First-principles data

With TASK, we obtain for HgRbCsTe (space group F-43m, No. 216) a computed smallest direct gap of 3.439 eV.
With RS-DDH, we obtain for Cd3HgSe2Te2 (space group Amm2, No. 38) a computed smallest direct gap of 0.775 eV.
Calculations on Ca6SnO8 (space group Fm-3m) (at 4.5 GPa) with r²SCAN+D3(BJ) yield a computed smallest direct gap of 4.023 eV.
With HSE, we obtain for Ag2MgSiSe4 (space group I-42m, No. 121) (+3% strain along the [001] axis, no transverse cell relaxation) a computed smallest direct gap of 1.771 eV, an energy relative to the unstrained cell of 4.605 meV/atom and a uniaxial stress, positive in tension of 1.902 GPa.